We ran r2SCAN on HSE06 geometries on the N_i-H_i complex in w-aluminum nitride (charge +1, spin 1/2, about C1 symmetry, nucleus: Al with 4 N at 1.85 to 1.87 Å, 1.85 Å from the atom with the most spin) (remark: the isotropic part lacks core polarization) and found that its ²⁷Al Fermi contact coupling A_iso is -24.1 MHz and its ²⁷Al dipolar hyperfine coupling b (A_∥ = a_iso + 2b) is 0.40 MHz.

When the H_i-F_O complex in α-aluminum oxide (charge -1, spin 1/2, about C1 symmetry, nucleus: Al with 1 F at 1.82 Å and 5 O at 1.91 to 2.06 Å, 2.66 Å from the atom with the most spin) is calculated with PBEsol on HSE06 geometries (remark: this charge is never the stable one; the isotropic part lacks core polarization), the ²⁷Al Fermi contact coupling A_iso is 424 MHz and the ²⁷Al dipolar hyperfine coupling b (A_∥ = a_iso + 2b) is 13.3 MHz.